{"formula": "dititanium nitride (Ti₂N)", "sg": "P-31m, trigonal", "xc": "DFT-r2SCAN", "resistivity at 300 K [μΩ cm]": 105.2}
{"formula": "NbCu", "sg": "P4/mmm, tetragonal", "case": "fixed NbPt cell", "xc": "DFT-PBEsol", "resistivity at 300 K [μΩ cm]": 18.7}
{"formula": "LaLu₂NO₂", "sg": "P-3m1, trigonal", "xc": "DFT-r2SCAN", "resistivity at 300 K [μΩ cm]": 16.7}
{"formula": "SrYZn2Ga2", "sg": "P-3m1", "xc": "DFT-PBEsol", "resistivity at 300 K [μΩ cm]": 28.9}
{"formula": "IrAl₆Si₂", "sg": "P-62m, hexagonal", "xc": "DFT-PBEsol", "resistivity at 300 K [μΩ cm]": 13.0}
{"formula": "YZrB₄", "sg": "P6/mmm, hexagonal", "case": "superlattice with a 2 + 2 repeat", "xc": "DFT-PBEsol", "resistivity at 300 K [μΩ cm]": 14.4}
{"formula": "Ru₄RhAl", "sg": "P-6m2, hexagonal", "xc": "DFT-PBEsol", "resistivity at 300 K [μΩ cm]": 23.2}
{"formula": "Ti₂NbAlC₂", "sg": "P3m1, trigonal", "xc": "DFT-r2SCAN", "resistivity at 300 K [μΩ cm]": 35.1}
{"formula": "CaLaPdAg", "sg": "F-43m", "xc": "DFT-PBEsol", "resistivity at 300 K [μΩ cm]": 27.1}
{"formula": "ScZrCo₄", "sg": "F-43m, cubic", "xc": "DFT-r2SCAN", "resistivity at 300 K [μΩ cm]": 38.0}
{"formula": "Zr₂HfN", "sg": "Immm, orthorhombic", "case": "fixed Zr₂TiN cell", "xc": "DFT-PBEsol", "resistivity at 300 K [μΩ cm]": 30.7}
{"formula": "ZrVIr", "sg": "Imma, orthorhombic", "xc": "DFT-PBEsol", "resistivity at 300 K [μΩ cm]": 30.7}
{"formula": "SrPdSb", "sg": "P6₃/mmc, hexagonal", "xc": "DFT-r2SCAN", "resistivity at 300 K [μΩ cm]": 32.9}
{"formula": "ZrCu₂Sn", "sg": "P6₃/mmc, hexagonal", "xc": "DFT-PBEsol", "resistivity at 300 K [μΩ cm]": 31.3}
{"formula": "Sc2RuIr", "sg": "P4/mmm", "xc": "DFT-r2SCAN", "resistivity at 300 K [μΩ cm]": 3.9}
{"formula": "BaCaAuGa", "sg": "R3m, rhombohedral", "xc": "DFT-PBEsol", "resistivity at 300 K [μΩ cm]": 57.2}
{"formula": "Sc₄CSeS₂", "sg": "P2/m, monoclinic", "xc": "DFT-PBEsol", "resistivity at 300 K [μΩ cm]": 28.6}
{"formula": "Ti₂NbV₃N₆", "sg": "R3, rhombohedral", "xc": "DFT-r2SCAN", "remark": "doubtful: differences from other cells or methods may come from unequal k-meshes, smearings or other settings", "resistivity at 300 K [μΩ cm]": 60.5}
{"formula": "strontium disilicide (SrSi₂)", "sg": "P6₃/mmc, hexagonal", "xc": "DFT-PBEsol", "resistivity at 300 K [μΩ cm]": 28.8}
{"formula": "TaAl₂", "sg": "Cmcm, orthorhombic", "xc": "DFT-r2SCAN", "resistivity at 300 K [μΩ cm]": 14.1}
{"formula": "CaPtAs", "sg": "P-6m2, hexagonal", "xc": "DFT-r2SCAN", "resistivity at 300 K [μΩ cm]": 25.2}
{"formula": "C15 ZrCo2", "sg": "Fd-3m", "xc": "DFT-PBEsol", "resistivity at 300 K [μΩ cm]": 42.1}
{"formula": "CaHfCu₄Al₂", "sg": "P-6m2, hexagonal", "xc": "DFT-PBEsol", "resistivity at 300 K [μΩ cm]": 22.3}
{"formula": "SrAlPt₂Sn", "sg": "I-4m2, tetragonal", "xc": "DFT-r2SCAN", "resistivity at 300 K [μΩ cm]": 14.9}
{"formula": "Lu₃Zr₂N₄", "sg": "P-3m1, trigonal", "case": "fixed Y₃Zr₂N₄ cell", "xc": "DFT-PBEsol", "resistivity at 300 K [μΩ cm]": 55.2}
{"formula": "CaPd₂Au₄", "sg": "I4/mmm, tetragonal", "xc": "DFT-PBEsol", "resistivity at 300 K [μΩ cm]": 10.4}
{"formula": "YCuIn₃", "sg": "I4mm, tetragonal", "xc": "DFT-r2SCAN", "resistivity at 300 K [μΩ cm]": 18.8}
{"formula": "V6RhCo", "sg": "Pm-3", "xc": "DFT-r2SCAN", "resistivity at 300 K [μΩ cm]": 24.6}
{"formula": "SrLaGe4", "sg": "I-4m2", "xc": "DFT-PBEsol", "resistivity at 300 K [μΩ cm]": 87.6}
{"formula": "AgPdSn", "sg": "R-3m", "xc": "DFT-PBEsol", "resistivity at 300 K [μΩ cm]": 12.9}
{"formula": "Ca₂Li₃Ga", "sg": "Cm, monoclinic", "case": "fixed Ca₂Au₃Ga cell", "xc": "DFT-PBEsol", "resistivity at 300 K [μΩ cm]": 92.0}
{"formula": "TiTaZn₄", "sg": "P4/mmm, tetragonal", "case": "fixed TiVZn₄ cell", "xc": "DFT-PBEsol", "resistivity at 300 K [μΩ cm]": 10.2}